{"formula": "monoclinic HfO₂", "case": "Ti_Hf-C_O complex", "xc": "PBE0", "remark": "C_O–Ti_Hf(+6) may not be converged; the host may rearrange around C_O(+6); C_O(+6) may not be converged", "E_b (C_O⁺⁶ + Ti_Hf⁰ ⇌ (C_O-Ti_Hf)⁺⁶, isolated defects minus complex) [eV]": 0.86}